Ca1 Pd2 Zr2 [I4/mmm] / rev-vdW-DF2 / cell volume per atom 23.0 Å³ per atom
Ga1 O3 Si1 [P$\bar{3}$1m] / PBEsol+D3(BJ) / ΔE$_{f}$ -2.21 eV atom⁻¹
Na1 Rb1 Te1 [F$\bar{4}$3m] / PET-OMAD-S (machine-learned potential) / ΔE$_{f}$ -0.87 eV atom⁻¹
Pd3 W1 [I4/mmm], +1% uniaxial strain parallel to [110] / r²SCAN / cell volume per atom 14.8 Å³ per atom
Ba1 Ga2 Te4 [P4/nbm] / HSE06 / ΔE$_{f}$ -0.95 eV atom⁻¹
Ba2 Br2 Hg1 O2 [C2/m], -1.2% uniaxial strain parallel to [001] / PBEsol / total energy per atom referenced to zero strain 0.484 meV per atom / σ$_{uniaxial}$ (tensile > 0) -0.505 GPa
Cd1 Hg2 Mn2 O5 [R3m] / PBEsol / magnetic moment per atom 0.90 Bohr magnetons per atom
Sr6ZrO8 [Fm-3m] / LDA / calculated smallest direct gap 3.664 eV
Mn2 Sc1 Si2 [I4/mmm] / PBEsol+DMFT / largest paramagnetic-state d-shell local moment at long times 1.721 Bohr magnetons / largest instantaneous d-electron local moment 2.469 Bohr magnetons
3R-YCuO$_{2}$ / HSE06 / calculated band-gap energy 3.96 eV; vs experimental value: YCuO2 (phase not stated): optical gap 3.5 eV
molybdenum(III) chloride [R$\bar{3}$c] / mTASK / magnetic moment per atom 0.00 Bohr magnetons per atom
Ca1 Cu1 Ga1 Pd1 [R3m] / r²SCAN / ρλ perpendicular to the c-axis 8.265 10⁻¹⁶ Ω m² / ρ × λ parallel to the c axis 24.05 10⁻¹⁶ Ω m²
Cu2 Sn2 Sr1 [C2/m], +2% uniaxial strain parallel to [001] / r²SCAN / cell volume per atom 22.6 Å³ per atom
ordered Ga$_{0.5}$Al$_{1.5}$AsBi [Cm] / PET-OMAD-S (machine-learned potential) / θ$_{D}$^el 231.6 K
ordered GaP$_{0.25}$As$_{0.5}$Sb$_{0.25}$ [I$\bar{4}$], -3% uniaxial strain parallel to [110] / HSE06 / cell volume per atom 23.2 Å³ per atom
Ta2WSiC4 [P3m1] / MACE-MPA-0 (machine-learned potential) (remark: without LO-TO splitting) / top zone-centre optical mode 590 1/cm
Ra2MgCaSe4 [P2/m] / PET-MAD-S 1.6+D3(BJ) (machine-learned potential) / incompressibility 46 GPa
Mo1 O4 Ta1 [P$\bar{4}$2$_{1}$m] / PBEsol+DMFT / largest paramagnetic-state d-shell local moment at long times 0.595 Bohr magnetons / largest instantaneous d-electron local moment 1.705 Bohr magnetons / m*/m$_{band}$ 1.564
Co1 Rh2 Zn1 [P4/mmm] / PBEsol / VRH Poisson's ratio 0.360 / longitudinal sound velocity v$_{l}$ (polycrystalline) 5.257 km s⁻¹ / transverse elastic wave velocity in the polycrystal 2.456 km s⁻¹ / θ$_{D}$^el 351.9 K
Co1 Ni4 Zr1 [F$\bar{4}$3m], under 2.5 GPa pressure / HSE12s / calculated band-gap energy 0.00 eV
monoclinic Ba$_{2}$BiTaO$_{6}$ / PBEsol (remark: without LO-TO splitting) / top zone-centre optical mode 759 1/cm
Sc6Au4AlIn [I4/mmm] / LDA (VWN) / mean density of states in a window of roughly ±0.4 eV centred on E$_{F}$ 0.799 states/eV per atom
Ba2CuNiO4 [C2/m], -3% biaxial strain in the (001) plane, other dimensions held / HSE06 / magnetic moment per atom 0.12 Bohr magnetons per atom
ordered PbS$_{0.25}$Se$_{0.5}$Te$_{0.25}$ [P$\bar{4}$m2] / GAM (remark: without LO-TO splitting) / top zone-centre optical mode 182 1/cm